DFT results

[r2SCAN meta-GGA] orthorhombic perovskite KMnF3 [Pnma], Ni replacing Mn, site fraction 1/8 (remark: not the ground state): M_tot per cell = 37 Bohr magnetons, maximum site-projected spin moment = 4.424 Bohr magnetons
[r2SCAN meta-GGA] SrAl4O7 [C2/c], Cd substituting for Al (site 1 of 2), 1 in 16: M_tot per cell = 1 Bohr magnetons, maximum site-projected spin moment = 0.529 Bohr magnetons